Calculated properties

Zr2Zn3Al (Pmm2); GGA-PBEsol; formation energy -0.40 eV/atom
iron cyanamide (R-3m); r²SCAN+rVV10; formation energy -0.01 eV/atom